Formula	Case	Method	Remark	Surface energy (mean of both faces) [J/m²]	Energy relative to the bulk monoclinic (P21/c) phase [meV per cation]	Energy of the crystal that it was cut from relative to the bulk monoclinic (P21/c) phase [meV per cation]	Magnitude of the difference between its faces' vacuum levels [eV]
freestanding (101)-oriented nonpolar Pbcn HfO₂ thin film with a thickness of 12 cation layers	indexing cell: 4.9 × 5.7 × 5.2 Å, adsorbates: none	PBEsol on r²SCAN+rVV10 geometries	not checked against measurements	1.58	468.7	133.1	0.00